Computed values

When Gd3TaO7 in C2221 is calculated with DFT-r2SCAN, the magnetic moment is 0.00 μB/atom.

We ran r²SCAN+U+rVV10 on Mn5(TeO3)4Cl2 in P2_1/c and found that its magnetic moment is 0.22 μB/atom.

We ran r²SCAN+U on cavoite (CaV3O7) and found that its magnetic moment is 0.00 μB/atom.

When Sr2NiPd in R3m is calculated with r²SCAN+rVV10, the magnetic moment is 0.00 μB/atom.

We ran DFT-r2SCAN on uranium tetraaluminide in Imma and found that its magnetic moment is 0.00 μB/atom.

We ran r²SCAN+U on La2Fe2O7 in Fd-3m and found that its magnetic moment is 0.73 μB/atom.

We ran r²SCAN+U+rVV10 on CaFe2Cl6 in C2/m and found that its magnetic moment is 0.00 μB/atom.

When Ba2Mn3As2O2 in I4/mmm is calculated with DFT-r2SCAN, the magnetic moment is 0.00 μB/atom.

We ran DFT-r2SCAN on GdB2C2 in P4/mbm and found that its magnetic moment is 0.00 μB/atom.

We ran r²SCAN+rVV10 on HgNpCl5 in P-1 and found that its magnetic moment is 0.43 μB/atom.

When Sr3BiO6 in R-3 is calculated with DFT-r2SCAN, the magnetic moment is 0.10 μB/atom.

We ran r²SCAN+U on strontium molybdate(IV) in P4/mmm and found that its magnetic moment is 0.00 μB/atom.